Calculated properties

Task: estimate the r2SCAN meta-GGA result for zinc aluminum telluride (I4̄2m).
Answer: enthalpy of formation -0.6 eV per atom